Calculated properties

* P6_3mc InN with a substitutional Sn_In concentration of 8.9×10²⁰ cm⁻³ (2.78% of In sites), periodic charge-neutral doping, pristine r2SCAN lattice constants: r2SCAN (remark: not checked against measurements) shift of the Fermi level relative to the conduction band edge due to spin-orbit coupling (rigid-band undoped host, same electron count) -0.002 eV
* C-doped AlP (F-43m, 6.25% of P sites substituted, 1.5×10²¹ cm⁻³), periodic charge-neutral doping, pristine r2SCAN lattice constants: r2SCAN (remark: not checked against measurements) SOC-induced change in E_VBM − EF (undoped host, rigid-band approximation, same hole concentration) 0.019 eV